Simulation summary

We ran TM on the (001) surface of Pd2AsSe (P21/c) (8.5 Å film) and found that its work function is 5.00 eV. When the Au₆Ag₅Cu (001) surface (Immm) (t_film = 6.1 Å) is calculated with HSE12s, the work function is 4.48 eV. We ran TM on the Cu₈In (110) surface (I4/mmm) (t_film = 11.0 Å) and found that its work function is 4.53 eV. We ran MS0 on the (110) surface of ZrWO4 (I41/amd) (3.5 Å film) and found that its work function is 3.28 eV. We ran LDA on the Mg₄AgIn₅ (110) surface (P4/mmm) (t_film = 9.1 Å) and found that its work function is 3.93 eV. We ran optB88-vdW on a (101̄0)-cut slab of Ca₂MgIn₆ (thickness: approx. 11 Å, indexing: ordered cell, substitution: Al for outermost In) and found that its work function is 3.54 eV. When the BaPdGe₂ (101̄0) surface (R3̄m) (t_film = 12.4 Å) is calculated with LDA, the work function is 3.34 eV. When the Ba₈AuIn₂ (001) surface (C2/m) (t_film = 7.6 Å) is calculated with HSE06, the work function is 2.47 eV. We ran r2SCAN on the (110) surface of Ca3Al2Ge4 (C2/m) (15.4 Å film) and found that its work function is 3.43 eV. We ran rev-vdW-DF2 on the Pd₂Ga₂Al (112̄0) surface (P3̄m1) (t_film = 8.4 Å) and found that its work function is 4.71 eV. When the ordered Ge₂.₅Si₁.₅C (100) surface (Imm2) (t_film = 7.2 Å) is calculated with mBEEF, the work function is 4.76 eV. When the V₄Ru₄Ni₅ (100) surface (I4/m) (t_film = 9.2 Å) is calculated with r2SCAN+rVV10, the work function is 4.36 eV. We ran r2SCAN on the Rh₇Ni₂ (0001) surface (P3̄1m) (t_film = 12.8 Å) and found that its work function is 5.04 eV. When the ZrNiGe (010) surface (Pnma) (t_film = 7.7 Å) is calculated with OFR2, the work function is 4.21 eV. When the AuCu₂NiSn₂ (100) surface (C2/m) (t_film = 13.0 Å) is calculated with HSE06, the work function is 4.53 eV. When a (010)-cut slab of CsRbTlBi (thickness: approx. 9 Å, indexing: ordered cell, substitution: K for outermost Rb) is calculated with rev-vdW-DF2, the work function is 2.44 eV.